Task: estimate the GGA-PBEsol result for the (001) surface of KAuS3 (C2/c) (3.4 Å film).
Answer: surface energy 0.12 J/m²

Task: estimate the revM06 result for a neutral P vacancy (next to 1 Al, 2 Ga and 1 In) in In2GaAlP4 (Pc) (32-atom cell).
Answer: calculated gap between filled and empty levels 1.608 eV, net spin moment of the cell 1 μB and largest spin moment on one atom 0.183 μB

Q: What does GGA-PBEsol give for the (101) surface of La3Ta2N6 (I4/mmm) (11.9 Å film)?
A: The work function is 2.69 eV.

Task: estimate the vdW-DF-cx result for Ga2BN2As (Imm2).
Answer: mean electron effective mass 0.17 electron masses

Task: estimate the OFR2 result for Pd3AgO6 (Cmmm).
Answer: density of states within about 0.4 eV of the Fermi level 0.344 states/eV per atom

Task: estimate the optB88-vdW result for the (100) surface of TaFe2Pt (I-4m2) (7.4 Å film).
Answer: work function 4.33 eV

Q: What does GGA-PBEsol give for lead on the germanium site in Ge3Si3N8 (P-6) (1 in 6)?
A: The onset of strong absorption (10 per μm) is 3.693 eV, the reflectance at 589 nm is 17.02 %, the refractive index at 589 nm is 2.405, the extinction coefficient at 589 nm is 0.000, the refractive index at 193 nm is 2.632 and the extinction coefficient at 193 nm is 0.967.

Task: estimate the GGA-PBEsol result for zinc on the tantalum site in trirutile NiTa2O6 (1 in 8).
Answer: calculated gap between filled and empty levels 0.000 eV

Task: estimate the PET-OMat-S (machine-learned potential) result for the (100) surface of MgZn2Se3 (I-4m2) (8.1 Å film).
Answer: surface energy 0.34 J/m²

Task: estimate the MS1 result for La5NS4 (I4/mmm) (remark: doubtful: it includes the strain energy of another functional's geometry).
Answer: formation energy -2.03 eV per atom

Task: estimate the rev-vdW-DF2 result for As4O2SeS3 (Cm) (remark: doubtful: the cell and its end members may not have kept one structure).
Answer: energy of mixing from As2OS2 and As2OSe2 in the C2/m structure 5.740 meV/atom

Q: What does GGA-PBEsol give for Mo4CoNi3Ge4 (Pm)?
A: The density of states within about 0.4 eV of the Fermi level is 0.802 states/eV per atom and the energy of mixing from MoCoGe and MoNiGe in the Pnma structure is 3.353 meV/atom.

Task: estimate the GGA-PBEsol result for Li substituting for Ni (site 2 of 2) in Fe5CoNi4 (P4/mmm) (12.5% Li).
Answer: lattice constant a 2.470 Å, lattice constant c 17.72 Å, mean distance from the doped site to its 12 nearest neighbours 2.499 Å and change in volume per atom 0.429 %

Task: estimate the HSE06 hybrid DFT result for the (110) surface of Cs4TlCl5 (I4) (7.6 Å film).
Answer: electron affinity 0.75 eV

Task: estimate the HSE06+D3(BJ) result for Pd2GeO6 (C2/m) (remark: doubtful: it includes the strain energy of another functional's geometry).
Answer: formation energy -0.67 eV per atom

Q: What does HSE06 hybrid DFT give for zinc on the arsenic site in La2Pt3As (Fmmm) (1 in 6)?
A: The density of states within about 0.4 eV of the Fermi level is 0.387 states/eV per atom.

Task: estimate the HSE06 hybrid DFT result for antimony on the germanium site (site 2 of 5) in Ge5Si2C9 (P1) (1 in 15) (remark: doubtful: it includes the strain energy of another functional's geometry).
Answer: substitution energy 1.62 eV

Q: What does HSE06 hybrid DFT give for calcium on the potassium site (site 1 of 2) in K2BaSnI6 (R3) (1 in 6)?
A: The calculated gap between filled and empty levels is 1.793 eV, the net spin moment of the cell is 1 μB and the largest spin moment on one atom is 0.391 μB.

Task: estimate the HSE06 hybrid DFT result for ZrRh5In4 (P4/mmm) (remark: doubtful: it includes the strain energy of another functional's geometry).
Answer: formation energy -0.76 eV per atom

Q: What does HSE06 hybrid DFT give for La2Cu3GaGe4 (P-4m2)?
A: The density of states within about 0.4 eV of the Fermi level is 0.185 states/eV per atom.

Task: estimate the WC result for the (001) surface of BaIrIn2 (Cmcm) (8.1 Å film).
Answer: work function 3.53 eV

Task: estimate the HSE06 hybrid DFT result for Zr3Ta3Ir2 (R32) (remark: doubtful: it includes the strain energy of another functional's geometry).
Answer: formation energy -0.49 eV per atom

Task: estimate the HSE06 hybrid DFT result for the (10-10) surface of MgLaZn (P-62m) (19.1 Å film).
Answer: density of states within about 0.2 eV of the Fermi level 0.741 states/eV per atom

Task: estimate the MACE-MPA-0 (machine-learned potential) result for a neutral aluminum monovacancy (site 1 of 6) in Ru4IrNiAl6 (P4mm) (48-atom cell, from the pure elements).
Answer: formation energy 3.91 eV

Task: estimate the HSE06 hybrid DFT result for a (100)-oriented slab of Pd7In (about 8 Å thick, with Al for the outermost In).
Answer: calculated band gap 0.00 eV

Q: What does GGA-PBEsol give for CsNaPbF6 (P312)?
A: The elastic constant C13 is 12.68 GPa, the elastic constant C33 is 22.56 GPa, the elastic constant C44 is 9.39 GPa and the Poisson's ratio (Hill average) is 0.325.

Q: What does AM05 give for the (101) surface of W2B (I4/mcm) (9.0 Å film)?
A: The work function is 4.02 eV.

Task: estimate the GGA-PBEsol result for carbon on the nitrogen site (next to 5 In and 1 Sc) in ScInN2 (Pmma) (1 in 16).
Answer: calculated widest gap near the Fermi level 0.342 eV and calculated gap between filled and empty levels 0.000 eV

Task: estimate the r2SCAN meta-GGA result for the (110) surface of V3Mo2Ru (P4/mmm) (6.4 Å film).
Answer: density of states within about 0.2 eV of the Fermi level 1.048 states/eV per atom

Task: estimate the HSE06 hybrid DFT result for copper on the zinc site (site 3 of 4) in Hg3Zn5Te8 (Cm) (1 in 10).
Answer: substitution energy 1.31 eV

Task: estimate the r2SCAN meta-GGA result for the (110) surface of Ti5Mn4Cu (P4/mmm) (6.3 Å film) (remark: doubtful).
Answer: density of states within about 0.2 eV of the Fermi level 0.893 states/eV per atom, spin polarisation near the Fermi level -31.64 % and largest spin moment on one atom 3.314 μB

Q: What does GGA-PBEsol give for the (100) surface of GdFe2B2 (I4/mmm) (5.4 Å film)?
A: The work function is 4.02 eV.